Calculated properties

Ga2O3 (amorphous), Ga atom (bonded to 4 O; 3.30 Å from the defect) at an O vacancy (charge 0; the missing O was bonded to 3 Ga; nearest metals Ga at 1.5 Å, Ga at 1.6 Å, Ga at 2.5 Å, Ga at 3.3 Å and Ga at 3.3 Å) | HSE06 on r²SCAN geometries (remark: such values missed their lab check; a learned potential made the glass; the sign means little, as η is near 1) | quadrupole coupling C_Q of ⁷¹Ga 11.0 MHz
parallel bilayer of HfS2 on H-MoTe2 in AbA BcA stacking, site letters run upward, cations lowercase and anions uppercase, layers constrained to equal in-plane lattice constants | rev-vdW-DF2 (remark: not checked against measurements; rough, as the gap is nearly or fully closed; sensitive to the choice of valence shells) | interlayer spacing between the facing atomic planes 3.160 Å
Br2 adsorbed on the Ru(0001)(2×2)-O surface with O in hcp hollows at 1/4 ML, coverage 0.99 per nm², reacted: split into 2 × Br (on Ru), 1 Br-Br bond opened | rev-vdW-DF2 | shortest bond from adsorbate Br to surface Ru 2.58 Å
a-In–Ga–Zn–O with cation ratio In:Ga:Zn = 2:1:1, O atom (bonded to 3 In and 1 Zn; to 2 In and 1 Zn without the defect; 3.32 Å from the defect) at an O vacancy (charge +2; the missing O was bonded to 3 In and 1 Zn; nearest metals In at 2.1 Å, In at 2.4 Å, Zn at 2.5 Å, In at 2.8 Å and Zn at 3.1 Å) | LAK on r²SCAN geometries (remark: such values missed their lab check; a learned potential made the glass; includes a lasting rearrangement of the glass) | quadrupole coupling C_Q of ¹⁷O 3.66 MHz
Sn-doped Rh(100) (one substitutional dopant, site 3.7 Å below the surface) | BEEF-vdW on rescaled rev-vdW-DF2 geometries (remark: the same calculation in rev-vdW-DF2 missed its lab check on pure metals) | substitution energy (Sn taken from solid α-Sn, Rh returned to solid Rh) -0.57 eV
zincite (zinc monoxide), gallium dopant on a zinc site, direction-averaged, q = +1, n_def = 1e20 cm⁻³, carrier-phonon scattering not included | r²SCAN + T-matrix and Boltzmann transport (remark: this method missed its lab check on dopants that give free carriers; the defect's scattering is probably a little low) | lattice thermal conductivity at 300 K (free paths limited by boundaries to 20 nm) 10.4 W/(m K) | lattice thermal conductivity at 300 K (free paths limited by boundaries to 100 nm) 20.5 W/(m K) | lattice thermal conductivity at 300 K (free paths limited by boundaries to 1000 nm) 33.4 W/(m K)
wurtzite gallium mononitride, lithium at an interstitial site, defect charge of +1 | DFT-HSE06 | distance from Li to N (the 4th nearest N) 2.58 Å | stretching force constant between Li and N (the 4th nearest N) -1.0 eV/Å²
SiFN(CH3)2(ads) → SiN(CH3)2(ads) + F(ads) on Si-terminated IrSi(011) (axes b < a < c) | optB88-vdW//rev-vdW-DF2 (remark: the same calculation in rev-vdW-DF2 missed its lab check) | activation barrier from the adsorbed reactant 0.90 eV
amorphous InGaZnO4 of low density (5.24 g/cm³), O atom (bonded to 2 In, 1 Ga and 1 Zn; 3.39 Å from the defect) at interstitial H (charge -1; as a hydroxyl; nearest metals Zn at 2.7 Å, In at 2.7 Å, Ga at 3.0 Å, Ga at 3.1 Å and In at 3.2 Å) | DFT-r2SCAN (remark: such values missed their lab check; a learned potential made the glass; metals trap two of the electrons, and in HSE06 such forms are almost never as stable as charge +1; includes a lasting rearrangement of the glass) | quadrupole coupling C_Q of ¹⁷O -2.08 MHz | field-gradient asymmetry η 0.66
the aqueous cleavage of the B-O bond of B(OH)2-OPO(OH)2 (a cluster model of borophosphosilicate glass) by water, 3 further explicit waters, in pure water, associative path | ωB97M-V/C-PCM//B3LYP-D4 (remark: this method missed its lab check; in ωB97M-V/SMD it lies below a neighboring minimum, so is no barrier from that side) | Gibbs energy of the second transition state relative to the separated reactants (H transfer, 25 °C) 5.5 kJ/mol
clean α-Al2O3(0001) surface, ordered monolayer of the thiol C11H25NS (R-SH → RS* + H*, R = 11-aminoundecyl, H* on a surface anion), 5.11 × 10¹⁴ molecules/cm², 1 per cell | BEEF-vdW on rev-vdW-DF2 geometries (remark: this kind of calculation missed its lab check; such changes were mostly too negative) | change in work function on coating (the step in the vacuum level, with no band bending) 0.29 eV
Si–Si bond rupture in aqueous medium with F⁻ as the etching species (silicon represented by the cluster SiH2F–SiH3), microsolvated by 3 extra waters, 1 mol/L etchant, associative route | PBE0-D3(BJ)/SMD//B3LYP-D4 (remark: this method missed its lab check; no saddle was found, so a constrained structure stands in for it) | Gibbs energy of the first transition state relative to the separated reactants (Si-F forms, 25 °C) 32.1 kJ/mol | Gibbs energy of the third transition state relative to the separated reactants (Si-O forms, 25 °C) 75.4 kJ/mol
amorphous In-Ga-Zn oxide (In:Ga:Zn = 2:3:1), In atom (bonded to 5 O; 3.79 Å from the defect) at an O vacancy (charge 0; the missing O was bonded to 1 In and 2 Ga; nearest metals Ga at 1.4 Å, Ga at 1.7 Å, In at 2.3 Å, Ga at 3.5 Å and Zn at 3.6 Å) | HSE06 on r²SCAN geometries (remark: such values missed their lab check, which had only other elements; a learned potential made the glass) | quadrupole coupling C_Q of ¹¹⁵In -102 MHz
isolated neutral O–Xe atom pair, spin-polarized (unrestricted), lowest state found | scalar-relativistic r²SCAN | net number of unpaired spins (1.8 Å apart) 0.00 | net number of unpaired spins (2 Å apart) 0.00 | net number of unpaired spins (2.2 Å apart) 2 | net number of unpaired spins (2.4 Å apart) 2 | net number of unpaired spins (2.6 Å apart) 2 | net number of unpaired spins (2.8 Å apart) 2
amorphous SiO2 with 4.1 OH/nm², reaction [C4H9O3P]H* + MoF6 → [C4H9O3P]MoF5* + HF at a full inhibitor layer of butylphosphonic acid (bound by BuPO3H2 + OH* → PC4H10O3* + H2O; 3.4 per nm²), supercell area 1.45 nm², p_gas = 10 Pa | transition-state theory on rev-vdW-DF2//r²SCAN+rVV10 (remark: not checked against measurements; from a constrained structure, not a true saddle; one patch of a glass that a learned potential made; the products lie above the transition state; the slab has a lower form; the top may be a constrained point on the way into the layer; with estimated vibrations) | Arrhenius activation energy of the reaction from the adsorbed state (400 °C) 0.80 eV | log10 of the rate constant of the reaction from the adsorbed state in s⁻¹ (400 °C) 7.2 | log10 of the reaction probability per collision (400 °C) -6.5
(110)-oriented silicon terminated with one hydrogen per topmost surface atom, butanethiol adsorbed, 1.25 nm² periodic slab model | optB88-vdW//r²SCAN+rVV10 (remark: not checked against measurements) | molecular adsorption energy (negative if bound) -0.52 eV
rhodium silicide Rh2Si (#62), native silicon interstitial | r²SCAN + defect scattering theory (remark: not checked against measurements; a host atom left its site as it relaxed; may depend on the cell's size) | residual resistivity in the dilute limit (averaged over directions) 95.1 μΩ cm per at.% | residual resistivity in the dilute limit (along a) 105 μΩ cm per at.% | residual resistivity in the dilute limit (along b) 109 μΩ cm per at.% | residual resistivity in the dilute limit (along c) 70.9 μΩ cm per at.%
reactant complex of the gas-phase ligand exchange Al(CH3CH(CH3)O)(CH3)2 + AlCl3 → Al(CH3CH(CH3)O)(CH3)Cl + Al(CH3)Cl2, multiplicity = 1 | ωB97X-D3(BJ) | Al-C distance (bond that the reaction breaks) 1.94 Å | Al-C Mayer bond order (bond that the reaction breaks) 1.16 | Al-Cl distance (bond that the reaction breaks) 2.23 Å | Al-Cl Mayer bond order (bond that the reaction breaks) 0.77 | Al-Cl distance (bond that the reaction forms) 2.35 Å | Al-Cl Mayer bond order (bond that the reaction forms) 0.54
freestanding Hf0.5Zr0.5O2 membrane with (001) faces and 6 cation layers, derived from the polar oIII polymorph (Pca2_1), c is the polar axis, cation planes alternate between Hf and Zr, top and bottom surfaces each have 1 O replaced by 1 × 2 Cl per cell (26 Å²), face names follow the as-cut polarization | r²SCAN+rVV10 (remark: not checked against measurements; the film left that phase as it relaxed, and what it became depends on the search; rough, as the bare film leaves this phase) | energy change from the bare film (per O replaced by 2 Cl, taking up HCl and giving off H2O, negative if favorable) -1.128 eV
titanium(III) nitride (#225), biaxial tension, ε_xx = ε_yy, σ_zz = 0, z ⊥ (110) | RPBE (remark: not checked against measurements; in r2SCAN an instability sets in before the peak) | ideal biaxial strength (first peak of the true stress) 53.2 GPa | engineering biaxial strain at the peak stress 22 %
polar orthorhombic (Pca21) HfO2 with Zr on 50% of the cation sites, stress-free, Hf16Zr16O64 SQS supercell, one configuration | r²SCAN+rVV10 | lattice constant a 5.250 Å | lattice constant b 5.040 Å | lattice constant c 5.063 Å
the reaction SiOC(CH3)(CHC(CH3)(O))* → acac* + Si* on Si-terminated NiSi2(111), acac: acetylacetonate | rev-vdW-DF2 | O-Si distance in the transition state (breaking bond) 1.90 Å | magnitude of the transition state's imaginary frequency (rigid slab) 92 cm-1 | net Bader charge on the adsorbate in the transition state -0.72 e | zero-point correction to the forward barrier -0.06 eV
slab model of the antipolar orthorhombic Pbca ZrO2 (100) surface (free-standing, 7 cation layers), clean slab, indexed to a 10.1 × 5.3 × 5.1 Å bulk cell | LDA on r²SCAN+rVV10 geometries (remark: not checked against measurements) | surface energy (mean of both faces) 2.1 J/m² | energy relative to the bulk monoclinic (P21/c) phase 530.7 meV per cation | energy of the crystal that it was cut from relative to the bulk monoclinic (P21/c) phase 26.4 meV per cation | magnitude of the difference between its faces' vacuum levels 0.12 eV
SiH2(NHtBu)2 adsorbed on bare Co(0001), coverage 0.68 per nm², reacted: split into SiC8H21N2 (on Co) and H (on Co), 1 Si-H bond opened | r²SCAN+rVV10 (remark: this method missed its lab check; other products may be lower) | reactive adsorption energy from the gas (negative if exothermic) -3.14 eV